DFT results

At the r²SCAN level, a (100)-oriented cubic ordered Ba0.25Sr0.5Ca0.25 surface (Fm-3m) (terminated by a half layer of Sr, with BaCa beneath) shows a surface energy σ of 0.47 J/m^2. At the r²SCAN level, an isolated Mg solute atom in hexagonal CaPt2 (P63/mmc) (remark: it replaces Pt; with a chemical potential of -0.75 eV for the replaced atom) shows an enthalpy of dissolution of the solute from its elemental form of -0.89 eV. At the HSE level, the point defect O_i in orthorhombic CaGa2O4 (Pna21) (remark: further charges may be stable) shows a (2+/+) level relative to the valence band maximum of 0.17 eV, a (2+/+) level's depth below the conduction band minimum of 4.70 eV, a (+/0) level relative to the valence band maximum of 1.08 eV, a (+/0) level's depth below the conduction band minimum of 3.79 eV, a (0/2-) level relative to the valence band maximum of 3.00 eV and a (0/2-) level's depth below the conduction band minimum of 1.87 eV. According to r²SCAN, the (112) surface of LaPt2B2C (I4/mmm) (ending in B over LaPt2C) has a WF of 3.73 eV. At the RPA+ on r²SCAN's orbitals level, hafnium-vacancy-assisted migration of hafnium-site indium in HfO2 (polar orthorhombic, charge state -5) (remark: The guest and the vacancy have formal charges of one sign, so they may repel, and be kept together only by the definition; The r2SCAN search in 96 sites also met a path whose top is at only about 2.2 eV; this method missed its lab check) shows a migration barrier in the (0 1 0) plane of 2.84 eV. According to HSE, a (310)-oriented monoclinic Ba2CaMgAl2F14 surface (C2/c) (terminated by a half layer of F, with 3 F, a half layer of F and 2 F beneath, from the bulk band edges) has a CBM depth below vacuum of 0.68 eV. According to r²SCAN, a (112)-oriented tetragonal Si2BP surface (I-42d) (BP-terminated, with Si beneath, from the bulk band edges) has a VBM depth below vacuum of 5.32 eV. According to HSE, a (013)-oriented orthorhombic Ba4TeSe2S surface (Imma) (terminated by a half layer of Ba, with Te2SeS beneath, from the bulk band edges) has a CBM depth below vacuum of 1.68 eV. At the r²SCAN with HSE06 band edges level, the point defect Sr_Ag in tetragonal AgBi4F13 (I-4) (at the allowed chemical potentials that minimize its formation energy) (remark: further charges may be stable) shows a formation energy with the Fermi level at midgap of 0.65 eV. According to r²SCAN, a (110)-oriented tetragonal Sc4O5 surface (I4/m) (O-terminated, with Sc and O beneath and, on the other side, Sc-terminated, with O and Sc beneath) has an avg. surface energy γ_s of 1.43 J/m^2 and a tensile surface stress averaged over both faces and all in-plane directions of 1.2 N/m. According to r²SCAN+U, a (001)-oriented monoclinic LiCoF4 surface (P21/c) (F-terminated, with F and LiCo beneath, from the bulk band edges) has a CBM depth below vacuum of 6.53 eV. At the r²SCAN level, an isolated Ba solute atom in cubic antiperovskite Mn3CuN (remark: it replaces Mn) shows a solution enthalpy at the solid solubility limit of 4.90 eV and a ΔV of 28.1 Å³ per solute atom.